compound & space group & theory & thermal expansion coefficient along the a axis at room temperature [ppm/K] & linear thermal expansion coefficient α$_{b}$ at room temperature [ppm/K] & axial thermal expansivity α$_{c}$ at room temperature [ppm/K] \\
\hline
scandium digermanide & Cmcm, No. 63 & r²SCAN & 17.0 & 12.7 & 12.7 \\
Si5O(PO4)6 & R-3 & r²SCAN & 6.8 & 6.8 & -1.7 \\